DFT results

4H-SiC [P6_3mc], substitutional gold impurity at the silicon site (AuSi), 4H polytype, charge +1, spin 1, on the hexagonal site of Si, about Cs symmetry, nucleus: C with 4 Si at 1.88 to 1.89 Å, 6.38 Å from the atom with the most spin, mean of 3 alike by r2SCAN on HSE06 geometries (remark: the ground state is unsure; in a test radical the isotropic part was over 25% off the all-electron value) => carbon-13 contact hyperfine coupling 7.95 MHz, ¹³C anisotropic hyperfine parameter b (A∥ = a + 2b) 2.09 MHz